DFT results

Br$_2$CuI$_2$In [No. 1] by DFT (r2SCAN) => r2SCAN gap without SOC 1.54 eV
ordered Rb$_{0.5}$K$_{0.5}$NO$_3$ [No. 15] by DFT (r2SCAN) => r2SCAN gap without SOC 3.67 eV
Sr2Fe(CN)2 [Ibam] by DFT (r2SCAN) => r2SCAN gap without SOC 0.91 eV
FSe [No. 1] by DFT (r2SCAN) => r2SCAN gap without SOC 1.35 eV